Simulation summary

Formula & Symmetry & System & Method & Remark & Result \\
\hline
Cd3Mg2S3Se2 & R3m & - & PET-OMat-S (machine-learned potential) & - & Hill shear modulus 17.29 GPa; Hill Young's modulus E_H 46.45 GPa; C11 76.39 GPa; C12 37.75 GPa; C13 32.80 GPa; C33 85.02 GPa \\
K2GeBr6 & I4/m & on the lattice of K2GeCl6 & PBEsol & - & Hill shear modulus 8.87 GPa; Hill Young's modulus E_H 24.74 GPa; C11 57.16 GPa; C12 18.01 GPa; C13 40.75 GPa \\
FePtNi4 & C2/m & - & MACE-MPA-0 (machine-learned potential) & - & Hill shear modulus 92.52 GPa; Hill Young's modulus E_H 242.3 GPa; Poisson's ratio (Voigt–Reuss–Hill average) 0.309; aggregate compressional wave velocity V_P 5.463 km s⁻¹; shear sound speed (polycrystalline) 2.870 km s⁻¹; Debye temperature from elastic wave velocities 417.8 K \\
Al2AuPd & P4/mmm & - & PET-MAD-S 1.6 (machine-learned potential) & - & Hill shear modulus 32.06 GPa; Hill Young's modulus E_H 89.55 GPa; ΔE (vs. P-3m1 phase) -87.19 meV atom⁻¹; Poisson's ratio (Voigt–Reuss–Hill average) 0.397; aggregate compressional wave velocity V_P 4.354 km s⁻¹; shear sound speed (polycrystalline) 1.803 km s⁻¹ \\
CaRhS3 & Cmcm & - & SevenNet-l3i5 (machine-learned potential) & doubtful: it relaxed to a cell whose proportions differ from the given one's by over 8% & Hill shear modulus 19.12 GPa; Hill Young's modulus E_H 52.86 GPa; Poisson's ratio (Voigt–Reuss–Hill average) 0.382; aggregate compressional wave velocity V_P 4.891 km s⁻¹; shear sound speed (polycrystalline) 2.136 km s⁻¹; Debye temperature from elastic wave velocities 269.4 K \\
CdPbSe2 & Pmmn & - & LDA & - & Hill shear modulus 19.04 GPa; Hill Young's modulus E_H 49.76 GPa; Poisson's ratio (Voigt–Reuss–Hill average) 0.307 \\
CoLaGeN & P4/nmm & - & MACE-MPA-0 (machine-learned potential) & - & Hill shear modulus 51.79 GPa; Hill Young's modulus E_H 135.2 GPa; C11 158.8 GPa; C12 72.48 GPa; C13 99.94 GPa; C33 202.3 GPa \\
Be4KAs3 & P4/mmm & - & PBEsol & - & Hill shear modulus 30.26 GPa; Hill Young's modulus E_H 75.03 GPa; C11 142.1 GPa; C12 4.98 GPa; C13 20.20 GPa \\
PtNi5Ir4 & Amm2 & - & PET-OMat-S (machine-learned potential) & - & Hill shear modulus 109.8 GPa; Hill Young's modulus E_H 287.1 GPa; Poisson's ratio (Voigt–Reuss–Hill average) 0.307; aggregate compressional wave velocity V_P 4.931 km s⁻¹; shear sound speed (polycrystalline) 2.601 km s⁻¹; Debye temperature from elastic wave velocities 369.5 K \\
Hf2Ir3CuSi4 & P-4m2 & - & PET-OMat-S (machine-learned potential) & - & Hill shear modulus 36.49 GPa; Hill Young's modulus E_H 102.8 GPa; C11 199.3 GPa; C12 173.0 GPa; C13 179.6 GPa; C33 256.7 GPa \\
CuSrSeF & P4/nmm & - & PET-MAD-S 1.6 (machine-learned potential) & - & Hill shear modulus 31.21 GPa; Hill Young's modulus E_H 80.83 GPa; C11 127.0 GPa; C12 31.11 GPa; C13 49.05 GPa; C33 83.78 GPa \\
CoNiPt2 & P-6m2 & - & SevenNet-l3i5 (machine-learned potential) & - & Hill shear modulus 66.49 GPa; Hill Young's modulus E_H 180.6 GPa; C11 319.5 GPa; C12 208.8 GPa; C13 134.4 GPa; C33 319.7 GPa \\
Zn2Ir4TiHf & I4mm & - & PET-OMat-S (machine-learned potential) & - & Hill shear modulus 68.88 GPa; Hill Young's modulus E_H 186.0 GPa; highest Γ-point phonon frequency of the simulation cell 299.5 cm-1; E_rel (reference: P4/mmm ordering, 100% unlike pairs) 39.65 meV atom⁻¹; Poisson's ratio (Voigt–Reuss–Hill average) 0.350 \\
V6Ta & I4/mmm & on the lattice of TaNb6 & PET-MAD-S 1.6 (machine-learned potential) & - & Hill shear modulus 19.32 GPa; Hill Young's modulus E_H 52.67 GPa; C11 95.17 GPa; C12 50.25 GPa; C13 47.57 GPa; C33 96.05 GPa \\
PbCdSnTe3 & P3m1 & - & PET-OMat-S (machine-learned potential) & - & Hill shear modulus 13.34 GPa; Hill Young's modulus E_H 35.65 GPa; C11 53.09 GPa; C12 28.35 GPa; C13 27.77 GPa; C33 51.54 GPa \\
Al5Ni2PtCo2 & I4mm & - & MACE-MPA-0 (machine-learned potential) & - & Hill shear modulus 69.26 GPa; Hill Young's modulus E_H 184.0 GPa; highest Γ-point phonon frequency of the simulation cell 345.7 cm-1; E_rel (reference: P4mm ordering, 9% unlike pairs) 12.10 meV atom⁻¹; Poisson's ratio (Voigt–Reuss–Hill average) 0.328; aggregate compressional wave velocity V_P 5.973 km s⁻¹ \\
Ti2AuAg & Pmm2 & - & MACE-MPA-0 (machine-learned potential) & - & Hill shear modulus 34.36 GPa; Hill Young's modulus E_H 94.20 GPa; ΔE (vs. Pmma phase) 104.0 meV atom⁻¹; Poisson's ratio (Voigt–Reuss–Hill average) 0.371; aggregate compressional wave velocity V_P 4.143 km s⁻¹; shear sound speed (polycrystalline) 1.878 km s⁻¹ \\
Tl2Li2SiS6 & Cc & - & SevenNet-0 (machine-learned potential) & - & Hill shear modulus 9.83 GPa; Hill Young's modulus E_H 25.47 GPa; Poisson's ratio (Voigt–Reuss–Hill average) 0.295; aggregate compressional wave velocity V_P 2.874 km s⁻¹; shear sound speed (polycrystalline) 1.549 km s⁻¹; Debye temperature from elastic wave velocities 179.3 K \\
Ga5NAs4 & Imm2 & - & GFN1-xTB (tight binding) & - & Hill shear modulus 32.63 GPa; Hill Young's modulus E_H 83.11 GPa; Poisson's ratio (Voigt–Reuss–Hill average) 0.274; estimated Vickers hardness (empirical correlation) 4.926 GPa; aggregate compressional wave velocity V_P 4.505 km s⁻¹; shear sound speed (polycrystalline) 2.515 km s⁻¹ \\
BaKTeF & P4/nmm & - & PET-MAD-S 1.6+D3(BJ) (machine-learned potential) & - & Hill shear modulus 14.90 GPa; Hill Young's modulus E_H 38.41 GPa; C11 54.59 GPa; C12 10.23 GPa; C13 25.16 GPa; C33 42.47 GPa \\
AlGa2As2Sb & P3m1 & - & r2SCAN & - & Hill shear modulus 38.40 GPa; Hill Young's modulus E_H 96.00 GPa; C11 118.0 GPa; C12 42.57 GPa; C13 27.92 GPa; C33 143.8 GPa \\
Li3NiBa2Si2 & P3m1 & - & MACE-MPA-0 (machine-learned potential) & - & Hill shear modulus 17.49 GPa; Hill Young's modulus E_H 45.63 GPa; C11 84.16 GPa; C12 26.06 GPa; C13 17.21 GPa; C33 65.45 GPa \\
Sn2Pb4Se5Te & P3m1 & - & PET-OMAD-S (machine-learned potential) & - & Hill shear modulus 22.63 GPa; Hill Young's modulus E_H 58.46 GPa; C11 77.13 GPa; C12 24.91 GPa; C13 39.28 GPa; C33 60.32 GPa \\
NbNaS2 & P-6m2 & - & PBEsol & - & Hill shear modulus 46.88 GPa; Hill Young's modulus E_H 118.2 GPa; C11 171.2 GPa; C12 50.78 GPa; C13 37.05 GPa \\
InAu6Sr2 & Fm-3m & - & PET-MAD-S 1.6 (machine-learned potential) & - & Hill shear modulus 13.96 GPa; Hill Young's modulus E_H 39.25 GPa; C11 105.0 GPa; C12 52.00 GPa; C44 8.81 GPa; Poisson's ratio (Voigt–Reuss–Hill average) 0.406 \\
antifluorite Rb2O & - & - & AM05 & - & Hill shear modulus 8.75 GPa; Hill Young's modulus E_H 23.44 GPa; C11 58.13 GPa; C12 7.26 GPa; C44 3.45 GPa \\
SrRa4Te5 & R-3m & - & PET-MAD-S 1.6 (machine-learned potential) & - & Hill shear modulus 13.95 GPa; Hill Young's modulus E_H 35.51 GPa; C11 44.37 GPa; C12 14.07 GPa; C13 20.15 GPa; C33 37.35 GPa \\
Al3Ga2NiZr3 & P-62m & - & SevenNet-l3i5 (machine-learned potential) & - & Hill shear modulus 37.65 GPa; Hill Young's modulus E_H 102.2 GPa; C11 161.7 GPa; C12 90.33 GPa; C13 102.1 GPa; C33 155.0 GPa \\
InGaPSb & P3m1 & - & PBEsol & - & Hill shear modulus 30.56 GPa; Hill Young's modulus E_H 78.00 GPa; C11 103.7 GPa; C12 40.79 GPa; C13 27.67 GPa; C33 123.5 GPa \\
FrCsNaSb & P-3m1 & - & r2SCAN & - & Hill shear modulus 6.59 GPa; Hill Young's modulus E_H 16.48 GPa; C11 23.12 GPa; C12 8.39 GPa; C13 7.60 GPa \\
Ni5In3 & Cmmm & - & SevenNet-l3i5 (machine-learned potential) & - & Hill shear modulus 32.87 GPa; Hill Young's modulus E_H 91.14 GPa; Poisson's ratio (Voigt–Reuss–Hill average) 0.386; aggregate compressional wave velocity V_P 4.396 km s⁻¹; shear sound speed (polycrystalline) 1.893 km s⁻¹; Debye temperature from elastic wave velocities 261.5 K \\
Al2Sr3O6 & R-3c & - & PBEsol & - & Hill shear modulus 21.29 GPa; Hill Young's modulus E_H 58.26 GPa; C11 148.2 GPa; C12 90.95 GPa; C13 31.58 GPa \\